DFT results

LC-ωPBE-D3(BJ)/SMD//B3LYP-D4 run on hydrolytic Si–O bond scission by H3O⁺ in aqueous acid for silicon oxynitride modeled as the Si(NH2)(OH)2-OSiH3 cluster, 3 further explicit waters, etchant at 1 mol/L, associative path (remark: this method missed its lab check) finished: Gibbs free energy change at 25 °C from the isolated reactants to the third transition state (transfer of hydrogen) = 8.0 kJ/mol
PW6B95-D3(BJ)//ωB97X-D3(BJ) run on exchange reaction SiH2I2(g) + SiF4(g) → SiHFI2(g) + SiHF3(g) (remark: not checked against measurements) finished: enthalpy of the singlet transition state relative to the separated reactants at 298 K = 163.0 kJ/mol
r²SCAN+rVV10 run on hydroxylated (101) face of α-cristobalite SiO2 with 4.9 OH nm⁻² present as single silanols, band of the antisymmetric deformation of CH3 bonded to Al (4 modes per cell) at the reacting site after the step Hf-O-H* + AlMe3 → Hf-O-AlMe2* + CH4 (earlier: HfCl4 binds at O-H and loses Cl as HCl, then H2O replaces the grafted group's Cl with OH, releasing HCl (three times)), 1.6 nm² cell (remark: not checked against measurements; the product may have lower forms) finished: IR intensity per cell with the field normal to the surface = 0.7 km/mol
r²SCAN + T-matrix and Boltzmann transport run on diamond (carbon), substitutional Fe, charge +1, 1 unpaired electron, no free-carrier scattering, 1e20 defects/cm³ (remark: this method missed its lab check on dopants that give free carriers; leaves out scattering by the defect's spin or reorientation) finished: average phonon-defect relaxation rate 1/τ at 4 THz, force-constant change only = 0.31 ns⁻¹, average phonon-defect relaxation rate 1/τ at 6 THz, force-constant change only = 1.8 ns⁻¹, average phonon-defect relaxation rate 1/τ at 8 THz, force-constant change only = 7.1 ns⁻¹, average phonon-defect relaxation rate 1/τ at 12 THz, force-constant change only = 200 ns⁻¹, average phonon-defect relaxation rate 1/τ at 16 THz, force-constant change only = 130 ns⁻¹, average phonon-defect relaxation rate 1/τ at 24 THz, force-constant change only = 96 ns⁻¹